Simulation summary

4H-silicon carbide, sulfur–beryllium complex (SC–BeSi), 4H polytype, charge +1, spin 1/2, on the hexagonal site of Si and the quasi-cubic site of C, about C1 symmetry, nucleus: C with 4 Si at 1.88 to 1.90 Å, 2.97 Å from the atom with the most spin; DFT-HSE06; isotropic ¹³C hyperfine coupling constant 12.1 MHz; ¹³C anisotropic hyperfine parameter b (A∥ = a + 2b) 8.14 MHz; Voronoi spin population of the atom 0.073 electrons; local s-channel spin population (PAW-sphere projection) 0.003 electrons; p contribution to the site's PAW-sphere spin magnetisation 0.044 electrons
molybdenum mononitride (space group Pnma), germanium interstitial migration, b < c < a; DFT-r2SCAN; q_Bader(Ge) at the transition state 0.63 e; magnetic moment of Ge at the transition state 0 μ_B; defect relaxation volume in the saddle-point configuration 23.3 Å^3; d_min(Ge-N) at the TS 1.75 angstrom; d_min(Ge-Mo) at the TS 2.22 angstrom